formula  space group  method  formation energy [eV per atom]
CoGaAl₂  C2/m, #12  r2SCAN  -0.31